{"formula": "Sr2SbBr", "sg": "I41/amd", "case": "(100) surface plane, slab thickness = 9.7 Å", "xc": "HISS+SOC", "ionization energy [eV]": 3.85}
{"formula": "Ga3NPAs", "sg": "Imm2", "case": "(010) surface plane, slab thickness = 3.7 Å", "xc": "HSEsol", "ionization energy [eV]": 5.18}
{"formula": "Hg2Zn3Se4Te", "sg": "R3m", "case": "(010) surface, 4.2 Å film", "xc": "MS-B86bl", "ionization energy [eV]": 5.46}
{"formula": "In2Ga2STe3", "sg": "R3m", "case": "(11-20) surface, 6.2 Å film", "xc": "PBEsol", "ionization energy [eV]": 4.69}
{"formula": "Zr2TiO6", "sg": "P42/mnm", "case": "(001) surface plane, slab thickness = 14.1 Å", "xc": "OFR2", "ionization energy [eV]": 4.48}
{"formula": "MoSTe", "sg": "Imm2", "case": "2D form, layer count 2", "xc": "HSE06", "ionization energy [eV]": 5.35}
{"formula": "Cu2HfS3", "sg": "C2/m", "case": "(110) surface plane, slab thickness = 10.8 Å", "xc": "r²SCAN", "ionization energy [eV]": 5.54}
{"formula": "Ca2MnI6", "case": "2D form", "xc": "HISS", "ionization energy [eV]": 7.49}
{"formula": "Hf3S3Se2Te", "sg": "R3", "case": "2D form, 1 layer thick", "xc": "LDA+SOC", "ionization energy [eV]": 5.38}
{"formula": "CuIrS2", "sg": "R-3m", "case": "(11-20) surface plane, slab thickness = 7.1 Å", "xc": "r2SCAN+SOC", "ionization energy [eV]": 5.30}
{"formula": "NiV2O6", "sg": "C2/c", "case": "(001) surface, 8.0 Å film", "xc": "r2SCAN+rVV10", "ionization energy [eV]": 7.96}
{"formula": "BeO", "sg": "P63/m", "case": "(0001) surface plane, slab thickness = 8.3 Å", "xc": "LDA", "ionization energy [eV]": 7.71}
{"formula": "orthorhombic CuGeO3", "case": "2D form, 1 layer thick", "xc": "HSE06+D3(BJ)", "remark": "not the ground state", "ionization energy [eV]": 8.03}
{"formula": "SrS3", "sg": "P-421m", "case": "(100) surface plane, slab thickness = 10.0 Å", "xc": "HSE06", "ionization energy [eV]": 5.78}
{"formula": "RbKCdO2", "sg": "I4mm", "case": "(110) surface plane, slab thickness = 11.3 Å", "xc": "PBEsol", "ionization energy [eV]": 4.00}
{"formula": "Ag2GaBS4", "sg": "I-4", "case": "(100) surface plane, slab thickness = 8.2 Å", "xc": "PBEsol", "ionization energy [eV]": 5.66}
{"formula": "PbAt2", "sg": "R-3m", "case": "sheet, 1 layer", "xc": "r2SCAN+rVV10", "ionization energy [eV]": 6.10}
{"formula": "Hf2Zr3S7Se3", "sg": "Cm", "case": "2D form, layer count 2", "xc": "r2SCAN+rVV10", "ionization energy [eV]": 6.27}
{"formula": "GaAl2N3", "sg": "Cc", "case": "(010) surface plane, slab thickness = 14.1 Å", "xc": "r2SCAN+rVV10+SOC", "ionization energy [eV]": 5.98}
{"formula": "Li3CeBi2", "sg": "P-3m1", "case": "(10-10) surface plane, slab thickness = 12.1 Å", "xc": "HSE06", "ionization energy [eV]": 3.88}
{"formula": "ilmenite-type ZnSnO3", "case": "(0001) surface plane, slab thickness = 18.7 Å", "xc": "r²SCAN", "ionization energy [eV]": 7.04}
{"formula": "Mg2CdZnTe4", "sg": "R3m", "case": "(11-20) surface plane, slab thickness = 4.5 Å", "xc": "HISS", "ionization energy [eV]": 6.46}
{"formula": "HgZn2S3", "sg": "P3m1", "case": "(11-20) surface, 7.8 Å film", "xc": "PBEsol", "ionization energy [eV]": 5.91}
{"formula": "KH2NiPO5", "sg": "Pmn21", "case": "(100) surface plane, slab thickness = 5.5 Å", "xc": "PBEsol", "ionization energy [eV]": 4.89}